At the rev-vdW-DF2 level, a CH3CH2CH2 adsorbate on γ-phase TiAl(110) with Al termination shows a net Bader charge on the adsorbate of -0.72 e, a work function change on adsorption (one adsorbate per 1.37 nm²) of 0.09 eV and a highest harmonic wavenumber of the adsorbate of 3000 cm-1.

At the rev-vdW-DF2 level, the CHCH2OH/Ir(111) adsorption system shows a net Bader charge on the adsorbate of -0.15 e, a work function change on adsorption (one adsorbate per 1.03 nm²) of -0.86 eV and a highest harmonic wavenumber of the adsorbate of 3480 cm-1.

According to r2SCAN+rVV10, hexafluoroacetylacetone (enol) adsorbed on Mo(110), with half a layer of O in threefold hollows (2×1) (coverage 0.89 per nm², intact) (remark: at best metastable, as a reacted form is lower in r2SCAN+rVV10) has a net Bader charge on the adsorbate of -1.11 e and a work function change on adsorption of -0.11 eV.

According to r2SCAN+rVV10, ZrCl4 adsorption on the bare alpha-quartz SiO2(0001) slab capped by siloxane bridges (coverage 0.70 per nm², intact) has a net Bader charge on the adsorbate of 0.02 e and a vacuum level shift on adsorption of 0.08 eV.

According to rev-vdW-DF2, H2 adsorbed on Ru(0001) precovered with 2.9 tmm per nm² (1.02 nm² cell, tmm: trimethylenemethane) (remark: an adsorbed state may be short-lived) has a net Bader charge on the adsorbate of -0.06 e, a work function change on adsorption of 0.00 eV and a highest harmonic wavenumber of the adsorbate of 2283 cm-1.

According to r2SCAN+rVV10, H2S adsorbed on OH-terminated Si(111), with one OH on each top Si atom (coverage 0.87 per nm², intact) (remark: an idealized termination) has a net Bader charge on the adsorbate of 0.03 e and a vacuum level shift on adsorption of 0.28 eV.

According to rev-vdW-DF2, CuO(iPr-amd) adsorbed on Cu(111) (iPr-amd: N,N'-diisopropylacetamidinate) has a net Bader charge on the adsorbate of -0.88 e, a work function change on adsorption (one adsorbate per 1.41 nm²) of -0.99 eV and a highest harmonic wavenumber of the adsorbate of 3076 cm-1.

According to rev-vdW-DF2, CN adsorbed on the Al/Ir-terminated IrAl(110) surface has a net Bader charge on the adsorbate of -0.83 e, a work function change on adsorption (one adsorbate per 1.02 nm²) of 0.31 eV and a highest harmonic wavenumber of the adsorbate of 1909 cm-1.